Computed values

crystal; symmetry; system; functional; remark; result
alpha-Al2O3; R-3c; C on Al's site next to Ca on Al's site, charge -3, spin 1/2, about C1 symmetry, nucleus: O with 4 Al at 1.85 to 1.99 Å, 2.39 Å from the atom with the most spin; HSE06 hybrid DFT; -; "isotropic ¹⁷O hyperfine coupling a -21.4 MHz; axial ¹⁷O hyperfine coupling b (A∥ = a + 2b) -5.20 MHz; quadrupole coupling eQVzz/h of ¹⁷O 2.57 MHz; field-gradient asymmetry η 0.30; net spin on the atom (in its Voronoi cell) 0.031 electrons; net s spin on the atom (in its PAW sphere) 0.002 electrons"
gas-phase conversion of Ru(NH2)F4 to Ru(NH2)2F3 via protonolysis by NH3 with release of HF; -; -; transition-state theory with Eckart tunneling on PW6B95-D3(BJ)//ωB97X-D3(BJ); "the same calculation in ωB97M-V missed its lab check on rates; overstated, as the saddle lies below the reactants"; "log10 of the rate constant in cm³ molecule⁻¹ s⁻¹ (100 °C, high-pressure limit) -10.0; log10 of the rate constant in cm³ molecule⁻¹ s⁻¹ (200 °C, high-pressure limit) -10.7; log10 of the rate constant in cm³ molecule⁻¹ s⁻¹ (300 °C, high-pressure limit) -11.2; log10 of the rate constant in cm³ molecule⁻¹ s⁻¹ (400 °C, high-pressure limit) -11.6"
(10-10) face of beta-Si3N4 carrying 4.5 NH2 sites and 4.5 NH sites per nm²; -; band of the N-H stretch of hydrogen-bonded NH2 bonded to Hf and Si (one mode per cell) at the reacting site after the step N-H* + HfCl4 → N-HfCl3* + HCl, lateral cell size 1.3 nm²; DFT (PBEsol); the product may have lower forms; mean length of the stretching bonds 1.062 Å
Fe_In + H near the interface of amorphous HfO2 on amorphous In2O3; -; 3.0 Å deep in a-In2O3, measured from interface 1; HSE06 hybrid DFT; "one site in one model; a metastable level; the glass itself may hold the carrier; includes a wider rearrangement of the stack; involves a charge at which the stack's own anions bond to each other; not checked against measurements"; transition level above valence band of amorphous In2O3 (+3/+2) 1.62 eV